tetragonal Bi₅SiS₄ in I4/m; PET-OMAD-S (machine-learned potential); lowest optical phonon at the zone centre (negative if imaginary): -34.29 cm⁻¹